Simulation summary

the decomposition of adsorbed Al(Me-amd)Cl₂ into adsorbed Al(Me-amd)Cl and one chlorine adatom on the Al/Rh-terminated (110) surface of RhAl (Me-amd: N,N'-dimethylacetamidinate) was studied in harmonic transition-state theory on RPBE//rev-vdW-DF2, where its log10 of the forward rate constant in s⁻¹ (200 °C) equals 12.6, its log10 of the forward rate constant in s⁻¹ (300 °C) equals 12.7, its log10 of the forward rate constant in s⁻¹ (400 °C) equals 12.8, its log10 of the backward rate constant in s⁻¹ (300 °C, per site at unit coverages) equals 7.7 and its log10 of the reaction probability per collision from the gas (300 °C) equals -9.2. splitting of chemisorbed WO(OH) into adsorbed WO₂ and a hydrogen adatom on Si-terminated WSi₂(112) with the tetragonal structure was studied in harmonic transition-state theory on RPBE//rev-vdW-DF2, where its log10 of the forward rate constant in s⁻¹ (200 °C) equals 3.8, its log10 of the forward rate constant in s⁻¹ (300 °C) equals 5.3 and its log10 of the forward rate constant in s⁻¹ (400 °C) equals 6.3. the surface reaction cyclo[CH(SiI₂)CHCHCHCH](ads) → Cp(ads) + SiI₂(ads) on Si-terminated C49-TiSi₂(021) (a < c < b setting) was studied in harmonic transition-state theory on rev-vdW-DF2 (remark: this method missed its lab check on barriers), where its log10 of the forward rate constant in s⁻¹ (200 °C) equals 1.4, its log10 of the forward rate constant in s⁻¹ (300 °C) equals 3.8 and its log10 of the forward rate constant in s⁻¹ (400 °C) equals 5.6. the formation of MoO₂Cl* and N* from MoO₂NCl* on the Mo/N-terminated β-Mo₂N(001) slab was studied in harmonic transition-state theory on optB88-vdW//rev-vdW-DF2 (remark: the same calculation in rev-vdW-DF2 missed its lab check on barriers), where its log10 of the forward rate constant in s⁻¹ (200 °C) equals 4.4, its log10 of the forward rate constant in s⁻¹ (300 °C) equals 5.9, its log10 of the forward rate constant in s⁻¹ (400 °C) equals 7.0 and its log10 of the backward rate constant in s⁻¹ (300 °C, per site at unit coverages) equals 2.9. Within harmonic transition-state theory on r2SCAN+rVV10//rev-vdW-DF2, the reaction Ti(CH3)(NH2)Cl3* + H* → Ti(NH2)Cl3* + CH4* on N/Ti-terminated TiN(100) (remark: the same calculation in rev-vdW-DF2 missed its lab check on barriers) is found to have a log10 of the forward rate constant in s⁻¹ (200 °C, per site at unit coverages) of -2.8, a log10 of the forward rate constant in s⁻¹ (300 °C, per site at unit coverages) of -0.2, a log10 of the forward rate constant in s⁻¹ (400 °C, per site at unit coverages) of 1.7 and a log10 of the backward rate constant in s⁻¹ (300 °C, per site at unit coverages) of -11.6. the cyclopentadienyl detachment step on Al–Sc-terminated Al₃Sc(111) (Al(CH₃CH(CH₂)CH₃)2(Cp)* → Al(CH₃CH(CH₂)CH₃)2* + (Cp)*) was studied in harmonic transition-state theory on RPBE//rev-vdW-DF2 (remark: the reactant is unbound in this method, so this means little), where its log10 of the forward rate constant in s⁻¹ (200 °C) equals 12.7, its log10 of the forward rate constant in s⁻¹ (300 °C) equals 12.7 and its log10 of the forward rate constant in s⁻¹ (400 °C) equals 12.8. Within harmonic transition-state theory on r2SCAN+rVV10//rev-vdW-DF2, the surface reaction Al(C₂H₅)(CH₃)_ads → Al(CH₃)_ads + C₂H₅_ads on Al₃Ta(110), Al termination (remark: the same calculation in rev-vdW-DF2 missed its lab check on barriers) is found to have a log10 of the forward rate constant in s⁻¹ (200 °C) of 10.5, a log10 of the forward rate constant in s⁻¹ (300 °C) of 11.2, a log10 of the forward rate constant in s⁻¹ (400 °C) of 11.6 and a log10 of the backward rate constant in s⁻¹ (300 °C, per site at unit coverages) of 13.1. the reaction Ru(tmm)(CO)3* → Ru(CO)3* + tmm* on Ru(0001) precovered with 1.9 tmm per nm² (1.59 nm² cell, tmm: trimethylenemethane) was studied in harmonic transition-state theory on optB88-vdW//rev-vdW-DF2 (remark: the same calculation in rev-vdW-DF2 missed its lab check on clean surfaces' barriers; DFT didn't follow the whole path; may be too fast, as any rise to the separated fragments isn't counted), where its log10 of the forward rate constant in s⁻¹ (200 °C) equals 0.1, its log10 of the forward rate constant in s⁻¹ (300 °C) equals 2.3, its log10 of the forward rate constant in s⁻¹ (400 °C) equals 3.9 and its log10 of the reaction probability per collision from the gas (300 °C, if the layer doesn't block it) equals 0.0. Within harmonic transition-state theory on RPBE//rev-vdW-DF2, the reaction Ta(N(CH3)2)5(NH2)* → Ta(N(CH3)2)4(NH2)* + N(CH3)2* on N-terminated ε-TaN(10-11) is found to have a log10 of the forward rate constant in s⁻¹ (200 °C) of 10.4, a log10 of the forward rate constant in s⁻¹ (300 °C) of 10.8, a log10 of the forward rate constant in s⁻¹ (400 °C) of 11.1 and a log10 of the backward rate constant in s⁻¹ (300 °C, per site at unit coverages) of -16.7. Within harmonic transition-state theory on optB88-vdW//rev-vdW-DF2, the reaction CH2CHCH* → C2H2* + CH2* on Si-terminated CoSi2(111) (remark: the same calculation in rev-vdW-DF2 missed its lab check on barriers) is found to have a log10 of the forward rate constant in s⁻¹ (200 °C) of 2.9, a log10 of the forward rate constant in s⁻¹ (300 °C) of 4.6, a log10 of the forward rate constant in s⁻¹ (400 °C) of 5.9 and a log10 of the backward rate constant in s⁻¹ (300 °C, per site at unit coverages) of 4.4. Within harmonic transition-state theory on rev-vdW-DF2, the reaction TiCl4* + SiCl3* → TiCl3* + SiCl4* on Si-terminated TiSi(210) (axes b < c < a) (remark: this method missed its lab check on barriers) is found to have a log10 of the forward rate constant in s⁻¹ (200 °C, per site at unit coverages) of -9.2, a log10 of the forward rate constant in s⁻¹ (300 °C, per site at unit coverages) of -5.4, a log10 of the forward rate constant in s⁻¹ (400 °C, per site at unit coverages) of -2.8 and a log10 of the backward rate constant in s⁻¹ (300 °C, per site at unit coverages) of 8.2. splitting of chemisorbed SiCl₂ into adsorbed SiCl and a chlorine adatom on Si-terminated MoSi₂(112) with the tetragonal structure was studied in harmonic transition-state theory on rev-vdW-DF2 (remark: this method missed its lab check on barriers), where its log10 of the forward rate constant in s⁻¹ (200 °C) equals 9.4, its log10 of the forward rate constant in s⁻¹ (300 °C) equals 10.0, its log10 of the forward rate constant in s⁻¹ (400 °C) equals 10.4 and its log10 of the reaction probability per collision from the gas (300 °C) equals 0.0. Within harmonic transition-state theory on rev-vdW-DF2, SiH₃Cl* -> SiH₃* + Cl* on PtSi(011) with Si termination, in the b < a < c setting (remark: this method missed its lab check on barriers) is found to have a log10 of the forward rate constant in s⁻¹ (200 °C) of 7.3, a log10 of the forward rate constant in s⁻¹ (300 °C) of 8.1, a log10 of the forward rate constant in s⁻¹ (400 °C) of 8.6, a log10 of the backward rate constant in s⁻¹ (300 °C, per site at unit coverages) of -3.4 and a log10 of the reaction probability per collision from the gas (300 °C) of -4.4. Within harmonic transition-state theory on rev-vdW-DF2, splitting of CH₃C(C)(CH₃)NH₂* into co-products CH₃C(C)CH₃* and NH₂* on the (111) face of iridium (remark: this method missed its lab check on barriers) is found to have a log10 of the forward rate constant in s⁻¹ (200 °C) of 5.4, a log10 of the forward rate constant in s⁻¹ (300 °C) of 7.0, a log10 of the forward rate constant in s⁻¹ (400 °C) of 8.2 and a log10 of the backward rate constant in s⁻¹ (300 °C, per site at unit coverages) of 4.1. Within harmonic transition-state theory on r2SCAN+rVV10//rev-vdW-DF2, the dissociation step *CH₃C(C)NH → *CH₃CNH + *C on the (111) facet of Rh (remark: the same calculation in rev-vdW-DF2 missed its lab check on barriers; the slab's lower magnetic state isn't used) is found to have a log10 of the forward rate constant in s⁻¹ (200 °C) of 5.7, a log10 of the forward rate constant in s⁻¹ (300 °C) of 6.9, a log10 of the forward rate constant in s⁻¹ (400 °C) of 7.8 and a log10 of the backward rate constant in s⁻¹ (300 °C, per site at unit coverages) of 4.7. Within harmonic transition-state theory on RPBE//rev-vdW-DF2, the reaction RuCp2* → Ru(cyclo[CCHCHCHCH])(Cp)* + H* on Al-terminated RuAl(100) (remark: the barrier may be too low, as DFT didn't follow the whole path; the reactant is unbound in this method, so this means little) is found to have a log10 of the forward rate constant in s⁻¹ (200 °C) of -0.1, a log10 of the forward rate constant in s⁻¹ (300 °C) of 2.0 and a log10 of the forward rate constant in s⁻¹ (400 °C) of 3.6.